Computed values

Crystal	Symmetry	System	Functional	Remark	Result	measured
tetragonal PdCs2I2Cl4	I4/mmm, no. 139	(100)-oriented surface, film 12.1 angstroms in thickness	HISS	-	calculated lowest direct band-gap energy E_dir 2.410 eV	-
rhombohedral Y5CN4	R-3m, no. 166	(11-20)-oriented surface, film 3.4 angstroms in thickness	HISS	doubtful: the k-points may have missed a band edge, or a crossing of bands	calculated lowest direct band-gap energy E_dir 0.642 eV	-
monoclinic HgCu2GeS3Se	Cm, no. 8	(010)-oriented surface, film 7.8 angstroms in thickness	DFT (PBEsol)	-	calculated lowest direct band-gap energy E_dir 1.167 eV	-
Pb3Sn3SeTe5	P2/m	-	HSE06 hybrid DFT	-	calculated lowest direct band-gap energy E_dir 0.146 eV	-
orthorhombic LiKO	Cmce, no. 64	(110)-oriented surface, film 12.8 angstroms in thickness	HSE06 hybrid DFT	-	calculated lowest direct band-gap energy E_dir 2.575 eV	-
double perovskite ScCa2SbO6	-	(010)-oriented surface, film 11.3 angstroms in thickness	HSE06 hybrid DFT	-	calculated lowest direct band-gap energy E_dir 4.067 eV	-
monoclinic NbTaO5	P21/m, no. 11	(010)-oriented surface, film 3.8 angstroms in thickness	HSE06@PBE	-	calculated lowest direct band-gap energy E_dir 4.808 eV	-
CdIn2GeAs4	I-42m	-	HSEsol	-	calculated lowest direct band-gap energy E_dir 0.289 eV	-
monoclinic SrCF	C2/m, no. 12	(010)-oriented surface, film 10.2 angstroms in thickness	DFT-LDA	-	calculated lowest direct band-gap energy E_dir 3.057 eV	-
rhombohedral Ga3InBP5	R3m, no. 160	(11-20)-oriented surface, film 7.6 angstroms in thickness	HSE06 hybrid DFT	-	calculated lowest direct band-gap energy E_dir 1.918 eV	-
monoclinic Sn2SrTe3	C2/m, no. 12	-	HSE06 hybrid DFT	-	calculated lowest direct band-gap energy E_dir 1.113 eV	-
trigonal Zn2HgS3	P3m1, no. 156	(11-20)-oriented surface, film 5.8 angstroms in thickness	HSE06 hybrid DFT	-	calculated lowest direct band-gap energy E_dir 2.755 eV	-
CaZrO3	Cmcm	(010) surface, 15.5 Å film	HSE06 hybrid DFT	-	calculated lowest direct band-gap energy E_dir 2.668 eV	-
monoclinic Sn3S3Se2Te	Cm, no. 8	2D sheet, 1L	HSE06+D3	-	calculated lowest direct band-gap energy E_dir 0.772 eV	-
trigonal Pb2MgSe3	P-3m1, no. 164	(10-10)-oriented surface, film 3.6 angstroms in thickness	r2SCAN meta-GGA	-	calculated lowest direct band-gap energy E_dir 1.372 eV	-
monoclinic ZnLiCl3	C2/m, no. 12	-	r²SCAN+D4	-	calculated lowest direct band-gap energy E_dir 5.059 eV	-
orthorhombic Ag2K2GeS4	Fddd, no. 70	(001)-oriented surface, film 15.5 angstroms in thickness	HSE06 hybrid DFT	-	calculated lowest direct band-gap energy E_dir 3.089 eV	-
monoclinic PoHgSe2	C2/m, no. 12	2D sheet, N = 2 layers	HSE06+D3	-	calculated lowest direct band-gap energy E_dir 1.339 eV; directionally averaged hole effective mass (harmonic mean) 0.391 m_0	-
orthorhombic In2S3	Cmc21, no. 36	2D sheet, 1L	rVV10	-	calculated lowest direct band-gap energy E_dir 1.629 eV	bulk In2S3 (β, I41/amd): smallest direct gap 2.03 eV (300 K, optical)
orthorhombic Hg4CdSSe4	Imm2, no. 44	(010)-oriented surface, film 6.5 angstroms in thickness	DFT-LDA	-	calculated lowest direct band-gap energy E_dir 0.893 eV	-
orthorhombic Sn2BaO3	Imma, no. 74	(001)-oriented surface, film 5.1 angstroms in thickness	HSE12	-	calculated lowest direct band-gap energy E_dir 2.369 eV	-
orthorhombic MgCaSrAsSb	Cmc21, no. 36	(100)-oriented surface, film 4.5 angstroms in thickness	HSE06 hybrid DFT	-	calculated lowest direct band-gap energy E_dir 0.954 eV	-
InSnI3	C2/m	-	HSE06 hybrid DFT	-	calculated lowest direct band-gap energy E_dir 2.109 eV	-
tetragonal HgS	P42/mnm, no. 136	(001)-oriented surface, film 12.5 angstroms in thickness	HSE06 hybrid DFT	-	calculated lowest direct band-gap energy E_dir 1.327 eV	bulk HgS (hexagonal, P3121): band gap 2.0 eV (300 K)
monoclinic Ag3KTe2	C2/m, no. 12	(100)-oriented surface, film 15.7 angstroms in thickness	HSE06 hybrid DFT	-	calculated lowest direct band-gap energy E_dir 1.046 eV	-
CsZnInCl6	P312	(11-20) surface, 12.9 Å film	BEEF-vdW	-	calculated lowest direct band-gap energy E_dir 3.481 eV	-
cubic Na2KP	Fm-3m, no. 225	(110)-oriented surface, film 12.7 angstroms in thickness	DFT-LDA	-	calculated lowest direct band-gap energy E_dir 0.289 eV	-
rhombohedral ScRbS2	R-3m, no. 166	(11-20)-oriented surface, film 7.6 angstroms in thickness	HSE06 hybrid DFT	-	calculated lowest direct band-gap energy E_dir 3.248 eV	-
monoclinic InSbS3	C2/m, no. 12	2D sheet, N = 2 layers	HISS	-	calculated lowest direct band-gap energy E_dir 2.348 eV; directionally averaged hole effective mass (harmonic mean) 0.714 m_0	-
rhombohedral Ca4N2BrI	R-3m, no. 166	(11-20)-oriented surface, film 9.3 angstroms in thickness	HSE06 hybrid DFT	-	calculated lowest direct band-gap energy E_dir 1.914 eV	-
hexagonal NaGeP	P63mc, no. 186	-	HSE06 hybrid DFT	-	calculated lowest direct band-gap energy E_dir 1.973 eV	-
La3ScO6	Amm2	(010) surface, 14.0 Å film	HSE06 hybrid DFT	doubtful: the cell's symmetry or starting geometry may have kept it from a lower structure	calculated lowest direct band-gap energy E_dir 3.811 eV	-